DFT results

Formula & Case & Theory & Remark & Core-level Pt 4f7/2 binding energy (from the Fermi level, calibrated to one measured line) [eV] & Core-level Pt 4f7/2 binding-energy shift (relative to the substrate's own line) [eV] \\
\hline
Pt(111) (clean surface) & surface Pt atom (bonded to 9 Pt, and to C of the adsorbate; 0.2 Å above the adsorbate-free surface's top heavy atom; one of 2 alike) beside intact adsorbed aniline, adsorption density 0.94 nm⁻² & RPBE ΔSCF on r²SCAN+rVV10 geometries & its lab check passed, but had no case like this & 71.26 & 0.20 \\